Computed values

| Crystal | Case | Method | Remark | E(+4/+3) − E$_{V}$, with E$_{V}$ of amorphous In$_{2}$O$_{3}$ [eV] |
|---|---|---|---|---|
| substitutional tin (Sn_In) with additional hydrogen near the a-HfO$_{2}$/a-In$_{2}$O$_{3}$ heterointerface | d$_{int}$ = 3.0 Å (in a-In$_{2}$O$_{3}$, from interface #1) | HISS | one site in one model; a metastable level in HSE06; the glass itself may hold the carrier; includes a wider rearrangement of the stack; the same calculation in HSE06 missed its lab check | 2.49 |